DFT results

crystal & space group & case & theory & remark & conduction band minimum below the vacuum level [eV] \\
\hline
rhombohedral Zn₂HgMg₂Te₅(112̄0) slab & R3m & 9.0 Å thick film & revPBE+D3(BJ) & - & 3.7 \\
tetragonal InYN₂(001) slab & I4₁/amd & 11.6 Å thick film & HSE06 hybrid DFT & doubtful: the step to a band edge, which was taken from another method's bands, may not hold here & 3.4 \\
SnSiO4 & C2221 & (110) surface, 5.1 Å film & DFT (PBEsol) & - & 5.5 \\
rhombohedral ordered InSe₀.₅S₀.₅ & R3m & sheet, N = 2 layers & HSE06@PBE & doubtful & 4.6 \\
orthorhombic ordered SnS₁.₅Te₀.₅(110) slab & Imm2 & 16.3 Å thick film & DFT (PBE) & - & 5.4 \\
Mg5Se2Te3 & C2/m & (100) surface, 13.7 Å film & rSCAN & - & 3.8 \\
SnGeSe2 & Pmc21 & sheet, 1 layer & rev-vdW-DF2 & doubtful & 3.9 \\
monoclinic Hf₂SSe₂Te & Pm & sheet, 1L & DFT-LDA & - & 5.1 \\